Calculated properties

yttrium-doped wurtzite AlN, 16.7% of cation sites, column-ordered along the c direction, stress-free, Al40Y8N48 cell, lowest unconstrained path found for polarization reversal in 48 formula units by r2SCAN (remark: not checked against measurements) → polarisation switching barrier 73.6 meV per formula unit
vacancy-compensated Ba-doped Pca2₁ Hf0.5Zr0.5O2, Ba on 3.12% of cation sites and vacancies on 1.56% of O sites, (001) film at -2% biaxial strain, one quasi-random Zr16Hf15BaO63 cell, lowest unconstrained path found for polarization reversal in 32 formula units by PBEsol (remark: not checked against measurements) → polarisation switching barrier 28.1 meV per formula unit
vacancy-compensated Sc-doped Pca2₁ HfO2, Sc on 12.5% of cation sites and vacancies on 3.12% of O sites, (111) film at 0% biaxial strain, one quasi-random Hf28Sc4O62 cell, lowest unconstrained path found for polarization reversal in 32 formula units by r2SCAN (remark: not checked against measurements) → polarisation switching barrier 37.4 meV per formula unit
Li and Si co-doped wurtzite AlN (8.33% and 16.7% of cation sites, respectively), stress-free, one quasi-random Al36Si8Li4N48 cell, uniform polarization reversal through the layered hexagonal structure by PBEsol (remark: not checked against measurements) → polarisation switching barrier 219.0 meV per formula unit, energy of the polarization-reversed state with respect to the starting state, for a fixed dopant arrangement -2.8 meV per formula unit, Psp (half the switching charge along c) 138.5 μC/cm²
B and La co-doped wurtzite AlN (8.33% and 8.33% of cation sites, respectively), stress-free, one quasi-random Al40B4La4N48 cell, uniform polarization reversal through the layered hexagonal structure by r²SCAN+rVV10 (remark: not checked against measurements) → polarisation switching barrier 300.8 meV per formula unit, energy of the polarization-reversed state with respect to the starting state, for a fixed dopant arrangement -3.6 meV per formula unit, Psp (half the switching charge along c) 128.9 μC/cm²
vacancy-compensated Sr-doped Pca2₁ Hf0.25Zr0.75O2, Sr on 3.12% of cation sites and vacancies on 1.56% of O sites, stress-free, one quasi-random Zr24Hf7SrO63 cell, lowest unconstrained path found for polarization reversal in 32 formula units by r2SCAN (remark: not checked against measurements) → polarisation switching barrier 33.0 meV per formula unit
vacancy-compensated Be-doped Pca2₁ Hf0.5Zr0.5O2, Be on 3.12% of cation sites and vacancies on 1.56% of O sites, (001) film at -2% biaxial strain, one quasi-random Zr16Hf15BeO63 cell, uniform polarization reversal with oxygen crossing the cation planes, through Pbcm by r2SCAN (remark: not checked against measurements) → polarisation switching barrier 132.7 meV per formula unit, energy of the polarization-reversed state with respect to the starting state, for a fixed dopant arrangement 7.0 meV per formula unit, Psp (half the switching charge along c) 65.9 μC/cm²
wurtzite ZnO with Li on 16.7% of the cation sites and Ga on 16.7% of the cation sites, stress-free, one quasi-random Zn32Li8Ga8O48 cell, uniform polarization reversal through the layered hexagonal structure by r2SCAN (remark: not checked against measurements) → polarisation switching barrier 82.3 meV per formula unit, energy of the polarization-reversed state with respect to the starting state, for a fixed dopant arrangement 2.9 meV per formula unit, Psp (half the switching charge along c) 85.7 μC/cm²
Zr-doped wurtzite AlN with Zr on 6.25% of cation sites and charge-compensating vacancies on 2.08% of cation sites, (0001) film at 0% biaxial strain, one quasi-random Al44Zr3N48 cell, uniform polarization reversal through the layered hexagonal structure by r2SCAN (remark: not checked against measurements) → polarisation switching barrier 335.8 meV per formula unit, energy of the polarization-reversed state with respect to the starting state, for a fixed dopant arrangement 0.1 meV per formula unit, Psp (half the switching charge along c) 125.7 μC/cm²
vacancy-compensated Lu-doped Pca2₁ ZrO2, Lu on 6.25% of cation sites and vacancies on 1.56% of O sites, (111) film at +2% biaxial strain, one quasi-random Zr30Lu2O63 cell, uniform polarization reversal through the tetragonal structure by r2SCAN (remark: not checked against measurements; the tetragonal structure is distorted) → polarisation switching barrier 20.4 meV per formula unit, energy of the polarization-reversed state with respect to the starting state, for a fixed dopant arrangement 7.7 meV per formula unit, Psp (half the switching charge along c) 40.6 μC/cm²
Hf0.5Zr0.5O2 in the polar orthorhombic Pca2_1 structure with Mg replacing 3.12% of the cations and O vacancies on 1.56% (compensating) and 1.56% (uncompensated) of the O sites, stress-free, one quasi-random Zr16Hf15MgO62 cell, uniform polarization reversal through the tetragonal structure by HSE06 on r²SCAN+rVV10 geometries (remark: not checked against measurements) → polarisation switching barrier 48.6 meV per formula unit
Y- and H-doped o-Hf0.5Zr0.5O2 (Pca2₁), Y on 6.25% of cation sites and H on 3.12% of anion sites, stress-free, one quasi-random Hf15Zr15Y2O62H2 cell, uniform polarization reversal with oxygen crossing the cation planes, through Pbcm by PBEsol (remark: not checked against measurements) → polarisation switching barrier 145.0 meV per formula unit, energy of the polarization-reversed state with respect to the starting state, for a fixed dopant arrangement 1.0 meV per formula unit, Psp (half the switching charge along c) 65.9 μC/cm²